## Co3Ni2Cu2 (R3m), Ir substituting for Co (next to 9 Co and 3 Ni), 8.33% Ir
DFT-r2SCAN results
unit cell dimension a: 2.492 Å
c: 43.22 Å
doped-site bond distance d_avg, averaged over the 12 nearest neighbours: 2.504 Å
relative variation of the volume per atom: 1.761 %

## epsilon-Al8Fe5, point defect Sc_Al (12-fold site), 1 of 16 replaced
DFT-r2SCAN results
unit cell dimension a: 8.849 Å
doped-site bond distance d_avg, averaged over the 12 nearest neighbours: 2.737 Å
relative variation of the volume per atom: 2.832 %

## Sr2AuZn5 intermetallic (P21/m), point defect Li_Au, 1 of 4 replaced
DFT-r2SCAN results
unit cell dimension a: 4.480 Å
cell parameter along the b axis: 9.230 Å
c: 8.705 Å
doped-site bond distance d_avg, averaged over the 3 nearest neighbours: 2.762 Å
relative variation of the volume per atom: 1.107 %

## MnPd3Al4 intermetallic (P4/mmm)
DFT-PBEsol results
unit cell dimension a: 2.966 Å
c: 12.36 Å
ρ_calc: 7.363 g/cm³
average nearest-neighbor distance: 2.589 Å
shortest nearest-neighbor distance: 2.526 Å

## SnCd2GeP4 (I-4), point defect Pb_Sn, 1 of 4 replaced
DFT-r2SCAN results
unit cell dimension a: 5.857 Å
c: 11.27 Å
doped-site bond distance d_avg, averaged over the 4 nearest neighbours: 2.603 Å
relative variation of the volume per atom: 0.752 %

## Te2As2Se (R-3m)
HSE06+D3 results
unit cell dimension a: 3.925 Å
c: 29.26 Å
ρ_calc: 6.178 g/cm³
average nearest-neighbor distance: 2.781 Å
average interlayer spacing: 9.754 Å

## TaW2Mo intermetallic (P4/mmm), point defect Nb_Ta, 1 of 8 replaced
DFT-r2SCAN results
unit cell dimension a: 3.189 Å
c: 6.401 Å
doped-site bond distance d_avg, averaged over the 8 nearest neighbours: 2.785 Å
relative variation of the volume per atom: 0.016 %

## Rb2ZrBr6 (rubidium zirconium bromide) (Fm-3m)
DFT-HSE06 results
unit cell dimension a: 10.91 Å
ρ_calc: 3.794 g/cm³
average nearest-neighbor distance: 2.900 Å
shortest nearest-neighbor distance: 2.626 Å

## GaAlS3 (gallium aluminum sulfide) (R32)
DFT-r2SCAN results
unit cell dimension a: 6.096 Å
c: 16.52 Å

## Ba2Zn3TlSn4 intermetallic (P-4m2)
DFT-r2SCAN results
unit cell dimension a: 4.898 Å
c: 11.36 Å
ρ_calc: 7.004 g/cm³
average nearest-neighbor distance: 2.959 Å
avg. distance from Tl to its 4 NNs: 2.927 Å

## Ba2AuTe2F2 (P-4m2), I substituting for Te, 1 in 8
DFT-r2SCAN results
unit cell dimension a: 4.622 Å
c: 8.926 Å
doped-site bond distance d_avg, averaged over the 2 nearest neighbours: 3.400 Å
relative variation of the volume per atom: 1.913 %

## Rb2NaScBr6 (rubidium sodium scandium bromide) (I4/m), point defect S_Br (2-fold site), 1 of 30 replaced
DFT-r2SCAN results
unit cell dimension a: 7.668 Å
c: 11.16 Å
doped-site bond distance d_avg, averaged over the 2 nearest neighbours: 2.693 Å
relative variation of the volume per atom: -0.156 %